| Compound | Symmetry | Case | Functional | Remark | Result |
|---|---|---|---|---|---|
| monoclinic zirconia | P2_1/c, #14 | Re dopant on a Zr site (Re_{Zr}), net spin 2 μB at charge +1 and 3 μB at charge 0 | DD-r2SCAN | a lower electronic state was found; the host also self-traps holes; such values missed their lab check | vertical emission energy if radiative (hole capture at charge 0) 1.80 eV; vertical photoionization energy (hole release from charge +1) 4.92 eV |
| Pd-doped (10-12)[1-210] symmetric tilt GB in hcp Ru | - | one solute atom per 0.69 nm² | RPBE | only its sign in r2SCAN was checked against measurements | Rice-Wang change in the work of separation per solute atom (negative if embrittling) (solute left where the cleavage finds it) -0.20 eV |
| F on O's site in amorphous In-Ga-Zn oxide (In:Ga:Zn = 3:1:2) | - | at an O site originally bonded to Ga at 1.95 Å, In at 2.08 Å, In at 2.19 Å, In at 2.27 Å, Fermi level at the conduction band minimum, against ½F2 and ½O2 | r2SCAN | a learned potential made the glass; not checked against measurements; one site in one model; in a larger cell the conduction band may take its electrons | formation energy (charge -1) 0.07 eV |
| YAG (YAG) | - | Ru at an interstitial site (Ru_{i}), with the pure elements as reservoirs | HSE06 | a lower state may be missing; a hybrid suits this metal reservoir poorly; not checked against measurements | formation energy with Fermi level in mid gap 5.88 eV; most stable charge with Fermi level in mid gap 2 e; formation energy with Fermi level at valence band top (charge +4) -4.11 eV; formation energy with Fermi level at valence band top (charge +3) -2.79 eV; formation energy with Fermi level at valence band top (charge +2) -0.41 eV; formation energy with Fermi level at valence band top (charge +1) 3.49 eV |
| gaseous Nb(OEt)3 | - | name: triethoxoniobium | PBE0-D3(BJ)//ωB97X-D3(BJ) | - | electronic energy of the triplet relative to the singlet 0.14 eV |
| TiN(111) with a complete O monolayer at the would-be N positions and 1/3 ML of H bound to O | - | N atom (in C8H27MoN4; bonded to H, 2 C and Mo; donating 2 H bonds to O; one of 3 alike) of reacted Mo(NMe2)4 (turned into C8H27MoN4 (with H3 from the slab, on O)), coverage 1.08 per nm² | r2SCAN on r2SCAN+rVV10 geometries | an idealized termination; other products may be lower; the hole is probably overscreened in this small cell | Bader charge of N (with the core hole, counting its charge) -1.23 e; adsorbate's gain of Bader electrons with the core hole (which overstates the charge transfer) 0.61 |
| amorphous InGaZnO4 (a-InGaZnO4) | - | O atom (neighbours Ga at 2.00 Å (which has 6 O), In at 2.17 Å (4 O), In at 2.21 Å (5 O), Ga at 2.23 Å (4 O); 2.57 Å from the defect) at an O vacancy holding one H (charge +1; as H on metal; the missing O was bonded to 2 In and 1 Ga; nearest metals Ga at 1.9 Å, In at 2.1 Å, In at 2.7 Å, In at 3.5 Å and In at 3.6 Å) | r2SCAN | such values missed their lab check; a learned potential made the glass | quadrupole coupling C_Q of ¹⁷O 3.59 MHz; field-gradient asymmetry η 0.38 |
| bare C54-TiSi2(001) | - | Cl atom (bonded to Si, and to Ti of the surface; Cl-Si 2.45 Å, Cl-surface Ti 2.42 Å; one of 2 alike) of intact adsorbed Si2Cl6, coverage 0.64 per nm² | RPBE ΔSCF on r2SCAN+rVV10 geometries | not checked against measurements; the thin slab distorts; the surface is metastable, as it has a lower form; partly dissociated, with a bond stretched by over 18%; at best metastable, as a reacted form is lower; a bond of the surface opens | core-level Cl 2p3/2 binding-energy shift (relative to Cl bonded to Si in gaseous Si2Cl6, after adding the adsorbate-free surface's work function) -3.80 eV |
| zinc-blende SiGe | - | Ag dopant on a Si site (Ag_{Si}), an ordered alloy, in its lowest form at each charge | DD-r2SCAN | the spin is unsure; not checked against measurements | relaxation volume (charge +1, Fermi level at the valence band top) 7.4 Å³; relaxation volume (charge +1, Fermi level at the conduction band bottom) 4.8 Å³; slope of the formation energy with tensile biaxial strain in the (001) plane (charge +1, Fermi level at the valence band top) -52 meV/%; slope of the formation energy with tensile strain under uniaxial stress along [110] (charge +1, Fermi level at the valence band top, minimum over orientations) -53 meV/%; slope of the formation energy with tensile strain under uniaxial stress along [110] (charge +1, Fermi level at the valence band top, maximum over orientations) 3 meV/% |
| [Hg(H2O)6]²⁺ + SO4²⁻ = [Hg(SO4)(H2O)5] + H2O (aqueous) | - | ligand, in any protonation state: sulfate | ωB97M-V/C-PCM//B3LYP-D4 with no outer waters | the same calculation in ωB97M-V/SMD missed its lab check | log10 of the binding constant at 25 °C 17.0 |
| amorphous In-Ga-Zn oxide (In:Ga:Zn = 2:2:1) | - | O atom (bonded to 3 In and 1 Ga at 1.88 to 2.40 Å), defect-free, quenched sample 3 | LAK on r2SCAN geometries | such values missed their lab check; a learned potential made the glass | quadrupole coupling C_Q of ¹⁷O 2.48 MHz |
| perovskite BaSnO3 | - | stress-free, space group I4/mcm, pseudocubic axes a ≤ b ≤ c | LDA | the same calculation in r2SCAN+rVV10 missed its lab check; its symmetry isn't settled | soft-mode frequency along a 130 cm-1; soft-mode frequency along b 130 cm-1; soft-mode frequency along c 131 cm-1; soft-mode share of the ionic permittivity along a 0.37; soft-mode share of the ionic permittivity along b 0.37; soft-mode share of the ionic permittivity along c 0.36 |
| amorphous oxide of In and Zn in the atomic ratio 1:1 | - | O atom (neighbours Zn at 1.89 Å (which has 3 O), Zn at 1.98 Å (4 O), In at 2.11 Å (6 O); 3.25 Å from the defect) at an O vacancy (charge +1; the missing O was bonded to 1 In and 3 Zn; nearest metals In at 1.7 Å, Zn at 2.2 Å, Zn at 2.4 Å, Zn at 2.9 Å and Zn at 3.3 Å) | HSE06 on r2SCAN geometries | not checked against measurements; a learned potential made the glass; it may ionize in a larger cell; this form is never the stable one in HSE06 | isotropic ¹⁷O hyperfine coupling -40.1 MHz; principal ¹⁷O hyperfine value (smallest in size) -29.7 MHz; principal ¹⁷O hyperfine value (middle in size) -29.9 MHz; principal ¹⁷O hyperfine value (largest in size) -60.7 MHz |
| beta-gallium oxide | - | Si dopant on a Ga site (Si_{Ga}), charge +1, at a 4-fold site of Ga, Cs symmetry, local vibrational mode: the 2nd highest of 4 | RPBE at r2SCAN's lattice | its lab check passed, but had no case like this | harmonic wavenumber 874 cm-1 |
| gas-phase dissociative electron attachment e⁻ + CH2=CMeCOOMe → CH3C(CH2)C(O)OCH2 + H⁻ | - | parent molecule: methyl methacrylate | ωB97M-V//ωB97X-D3(BJ) | not checked against measurements; a structure keeps a stray imaginary mode | thermochemical threshold energy at 0 K 3.41 eV |
| addition of one HS⁻ ligand to [Cu(H2O)4]⁺ in water to form neutral [Cu(HS)(H2O)] with loss of 3 H2O | - | ligand, in any protonation state: sulfide | r2SCAN-D4/SMD//B3LYP-D4 with 12 explicit outer waters | the same calculation in ωB97M-V/SMD missed its lab check; the method's mean absolute error on like measurements is 1.9 log units | log10 of the binding constant at 25 °C 12.2 |
| gas-phase reaction RuCp2 + SiH(NH2)3 → RuHCp + Si(NH2)3(cyclo[CHCHCHCHCH]) | - | second reactant: a molecular model of a hydride on nitride; surface modeled: silicon nitride | transition-state theory with Eckart tunneling on PBE0-D3(BJ)//ωB97X-D3(BJ) | not checked against measurements; in ωB97M-V at 300 °C it's limited by the products' separation, so only an upper bound; another of the model's groups binds in the highest saddle, which may lie too low | log10 of the rate constant in cm³ molecule⁻¹ s⁻¹ (100 °C, high-pressure limit) -54.2; log10 of the rate constant in cm³ molecule⁻¹ s⁻¹ (200 °C, high-pressure limit) -44.1; log10 of the rate constant in cm³ molecule⁻¹ s⁻¹ (300 °C, high-pressure limit) -37.5; log10 of the rate constant in cm³ molecule⁻¹ s⁻¹ (400 °C, high-pressure limit) -32.9 |
| SiF4 adsorbed on bare Ir(111) | - | coverage 0.98 per nm², intact | rev-vdW-DF2 | the same calculation in r2SCAN+rVV10 missed its lab check | adsorption energy (negative if bound) -0.21 eV |
| splitting of chemisorbed CH2N into adsorbed CH2 and a nitrogen adatom on Si-terminated CoSi2(111) | - | - | harmonic transition-state theory on r2SCAN+rVV10//rev-vdW-DF2 | the same calculation in rev-vdW-DF2 missed its lab check on barriers; the surface itself rearranges | log10 of the backward rate constant in s⁻¹ (300 °C, per site at unit coverages) 1.4 |
| HBr-adsorbed hydroxylated bixbyite Y2O3 (111) surface, 3.1 bridging OH groups/nm² | - | coverage 0.52 per nm², intact | r2SCAN+rVV10 | not checked against measurements; at best metastable, as a reacted form is lower in r2SCAN+rVV10 | adsorption energy (negative if bound) -0.42 eV |
| gaseous ZrH | - | name: zirconium monohydride | PBE0-D3(BJ)//ωB97X-D3(BJ) | the doublet is spin-contaminated, so the true gap may differ much; a ground state's spin is unsure | electronic energy of the doublet relative to the quartet 0.23 eV |
| O-deficient site (V_O) with added F close to the a-Al2O3/a-InGaZn4O7 interface | - | 0.2 Å into the amorphous Al2O3 from interface 1 | r2SCAN | one site in one model; a nearby site is lower; a lower state of another sort isn't counted; a lower structure may be missing; not checked against measurements | binding energy (positive if bound) relative to interstitial F 7.0 Å into the amorphous InGaZn4O7 (Fermi level at the VBM of amorphous InGaZn4O7) 1.38 eV; binding energy (positive if bound) relative to interstitial F 7.0 Å into the amorphous InGaZn4O7 (Fermi level at mid-gap of amorphous InGaZn4O7) 1.38 eV; binding energy (positive if bound) relative to interstitial F 7.0 Å into the amorphous InGaZn4O7 (Fermi level at the CBM of amorphous InGaZn4O7) 1.38 eV |
| Ti(C6H6)2/TiSi(210) (Si termination, lattice parameters b < c < a) | - | - | detailed balance with unit sticking on rev-vdW-DF2 | this method missed its lab check on binding energies | log10 of the desorption rate constant in s⁻¹ (200 °C) 6.4; log10 of the desorption rate constant in s⁻¹ (300 °C) 8.1; log10 of the desorption rate constant in s⁻¹ (400 °C) 9.3 |
| reaction Cu(dmap)2* → Cu(dmap)* + dmap* on Al-terminated θ-CuAl2(001) precovered with 5.5 CH3 per nm² | - | 1.83 nm² cell, dmap: 1-dimethylamino-2-propoxide | RPBE//rev-vdW-DF2 | the surface itself rearranges; the layer rearranges into a higher form than its reference, and a lower one may exist; it binds differently on the clean surface | energy of the transition state less that on the clean surface, both relative to the gas 2.13 eV |